Q: What does r²SCAN give for Ag substituting for Ni in NiAl2O4 (I41/amd) (1 in 4) (remark: doubtful: it includes the strain energy of another functional's geometry)?
A: The substitution energy E_sub is 1.8 eV.

Q: What does r²SCAN+rVV10 give for Cu substituting for Pd in Pd3Se8 (R-3) (1 in 9)?
A: The substitution energy E_sub is 0.5 eV.

Q: What does SevenNet-l3i5 (machine-learned potential) give for the Mn_Ru defect (site 2 of 2) in NbRu3 (I4/mmm, no. 139) (1 in 24)?
A: The substitution energy E_sub is -0.3 eV.

Q: What does HSE give for the Ga_Ti defect in Ti4Co7Ge6 (Im-3m, no. 229) (1 in 8)?
A: The substitution energy E_sub is 1.7 eV.